Computed values

Compound; Space group; Case; Method; Remark; Surface energy [J/m²]
Zr4TiZn; No. 123; (110) surface plane, 6.5 Å film; DFT (LDA); doubtful: it includes the strain energy of another functional's geometry; 1.9